We ran r2SCAN on Cl-for-Cu substitution at the coincidence-site-lattice interface of θ-CuAl₂(001) (Al-terminated) and TaN(0001) (WC-type, Ta-terminated) (most stable site, one solute atom per 1.08 nm², matched at 3:15 surface cells, rotated by 15°, TaN strained by 0.1% and -3.7%) (remark: an idealized interface, with no sites tried inside the TaN) and found that its shortest Cl-Al distance from the solute is 2.27 Å, its shortest Cl-Cu distance from the solute is 2.31 Å and its Voronoi volume of the Cl solute is 18.7 Å³.